When Y2SnTe [R-3m] is calculated with r²SCAN+rVV10, the ε_1 at 633 nm is 5.5 and the ε_2 at 633 nm is 12.
When Al2 Hf2 Zn1 [C2/m] is calculated with DFT-r2SCAN, the ε_1 at 633 nm is 1.4 and the ε_2 at 633 nm is 19.
We ran DFT-r2SCAN on C2 Ca1 Ru2 [Fddd] and found that its ε_1 at 633 nm is 12 and its ε_2 at 633 nm is 20.
We ran DFT-r2SCAN on Au2 Pd3 Pt1 [P4/mmm] and found that its ε_1 at 633 nm is -13 and its ε_2 at 633 nm is 18.
When Ge2 Zr1 [Cmcm] is calculated with DFT-r2SCAN, the ε_1 at 633 nm is 7.0 and the ε_2 at 633 nm is 28.
When MgHf3Ru2 [P4/mmm] is calculated with DFT-r2SCAN, the ε_1 at 633 nm is -0.71 and the ε_2 at 633 nm is 30.
We ran DFT-r2SCAN on B6 Ru1 Tm2 [Pbam] and found that its ε_1 at 633 nm is 15 and its ε_2 at 633 nm is 18.
We ran DFT-r2SCAN on Hf2 S3 [R-3] and found that its ε_1 at 633 nm is -2.3 and its ε_2 at 633 nm is 6.5.
When telluropalladinite (Pd9Te4) is calculated with DFT-r2SCAN, the ε_1 at 633 nm is -5.5 and the ε_2 at 633 nm is 16.
We ran DFT-r2SCAN on YTiGe3 [P63/mmc] and found that its ε_1 at 633 nm is 8.3 and its ε_2 at 633 nm is 20.
When Co1 Ge1 Ni1 Zn1 [F-43m] is calculated with DFT-r2SCAN, the ε_1 at 633 nm is 2.3 and the ε_2 at 633 nm is 15.
When Cu1 Rh1 Ta2 [P4mm] is calculated with DFT-r2SCAN, the ε_1 at 633 nm is 10 and the ε_2 at 633 nm is 18.
We ran DFT-r2SCAN on Ag6 Al1 Zn12 [R-3] and found that its ε_1 at 633 nm is -25 and its ε_2 at 633 nm is 32.
We ran DFT-r2SCAN on In2 Pd4 Y3 [C2/m] and found that its ε_1 at 633 nm is -4.6 and its ε_2 at 633 nm is 11.
We ran DFT-r2SCAN on Ir2 La4 Pt1 [I-42d] and found that its ε_1 at 633 nm is 0.16 and its ε_2 at 633 nm is 12.
When La1 Pd1 Pt4 [F-43m] is calculated with DFT-r2SCAN, the ε_1 at 633 nm is 0.72 and the ε_2 at 633 nm is 26.